PET-OMat-S+D3(BJ) (machine-learned potential) predicts that K2Ag4Cl4IBr in Pm has a formation energy per atom of -1.0 eV/atom.

LDA gives neutral S on the Se site (SSe) in orthorhombic Hg2Zn2S3Se in Pmm2, orthorhombic (32-site supercell, all Δμ = 0 relative to the elemental phases) (remark: doubtful: it includes the strain energy of another functional's geometry) a defect formation enthalpy ΔHf of -0.1 eV.

PBE predicts that orthorhombic TiZrSi2 in Pmn2_1, orthorhombic has a near-Fermi-level density of states (DOS, window half-width ≈ 0.4 eV) of 0.385 states/eV per atom.

revPBE+D3(BJ) predicts that tetragonal SnPbCs2I6 in P4/mmm, tetragonal has a formation energy per atom of -1.5 eV/atom.

PBE gives an Au atom occupying a Zn lattice site (AuZn) in calcite-type zinc(II) carbonate (1/6 substitution) a total spin moment ms of the cell of 1 μ_B and a largest atomic spin magnetic moment of 0.521 μ_B.

PBE gives the (001) face of monoclinic bismuth antimonide in P2/c, monoclinic (slab thickness = 6.4 Å) an ionization potential (IP) of 3.7 eV.

PBE predicts that the (100) face of tetragonal Pd2GdP2 in I4/mmm, tetragonal (slab thickness = 4.1 Å) has a ⟨dNN⟩ of 2.480 Å, an extent of the slab's atomic coordinates along the surface normal of 2.058 Å and a smallest interatomic separation of 2.318 Å.

PBE predicts that wurtzite beryllium telluride has a length of lattice vector a of 3.990 Å, a cell length c of 6.586 Å, a mass per unit volume of 4.996 g/cm^3, a ⟨dNN⟩ of 2.449 Å and a smallest interatomic separation of 2.449 Å. Experiment gives BeTe (zincblende, F-43m) a density of 5.09 g/cm³ (calculated (X-ray) density).